Simulation summary

At the DFT-r2SCAN level, Y₃Pt (Pnma) shows an Y-4d N(EF) per eV per Y atom of 1.01 and a Pt-5d N(EF) per eV per Pt atom of 0.13.
At the r2SCAN+rVV10 level, C₈H₈CuF₆N₄Sb (P1̄) shows a number of 3d electrons per copper atom in filled states of 9.6, a centre of gravity of the occupied Cu 3d states with respect to the top of the valence band of -0.94 eV, a number of 5s electrons per antimony atom in filled states of 0.6, a centre of gravity of the occupied Sb 5s states with respect to the top of the valence band of -10.71 eV, a number of 5p electrons per antimony atom in filled states of 0.8 and a centre of gravity of the occupied Sb 5p states with respect to the top of the valence band of -7.55 eV.
At the r2SCAN+rVV10 shifted to the HSE06 gap level, C₁₀H₉NO₆ (P1̄) shows a lowest photon energy with direct absorption coefficient α_dir ≥ 1 μm⁻¹ of 4.28 eV, a theoretical absorption threshold measured from the band-gap energy of 0.07 eV, a lowest photon energy with direct absorption coefficient α_dir ≥ 10 μm⁻¹ of 4.54 eV, an α at 589 nm (direct transitions only) of 0.00 per μm and an ideal PCE at 0.5 μm absorber thickness (direct transitions only) of 0.0 %.
At the DFT-r2SCAN level, LiAlB₂O₅ (C2/c) shows an electron effective mass of 0.59 m_e.
According to DFT-r2SCAN, ZrAl₂Si (I4̄m2) has a main component Vzz of the EFG tensor at Zr of -3.20 ×10²¹ V/m², a Zr-site field-gradient asymmetry parameter of 0.00, an abs(CQ) for Zr of 13.6 MHz, a highest nuclear quadrupole resonance frequency of zirconium of 4.09 MHz, a main component Vzz of the EFG tensor at Si of -0.68 ×10²¹ V/m² and a Si-site field-gradient asymmetry parameter of 0.00.
At the DFT-r2SCAN level, Hf₃Ru (Immm) shows a maximum ρλ over the transport axes of 17.3 ×10⁻¹⁶ Ω m².
At the DFT-r2SCAN level, MgMnHfS₄ (Imma) shows an electron effective mass along b of 0.35 m_e, an effective mass of electrons along the crystallographic a axis of 0.54 m_e and an electron m* (∥ c) of 2.4 m_e.
At the r2SCAN+rVV10 level, Ta₄MoS₁₀ (Cm) shows a Mo magnetic moment of -0.04 Bohr magnetons.